Simulation summary

formula; system; theory; shortest bond from adsorbate Ir to surface Ir [Å]; shortest bond from adsorbate C to surface Ir [Å]; shortest bond from adsorbate O to surface Ir [Å]; longest C-C bond length within the adsorbate [Å]; longest C-O bond length within the adsorbate [Å]; Ir-O bond length within the adsorbate [Å]
Ir(211) surface with adsorbed Ir(acac)(CO)₂; acac: acetylacetonate; rev-vdW-DF2; 2.69; 1.99; 1.99; 1.51; 1.35; 2.31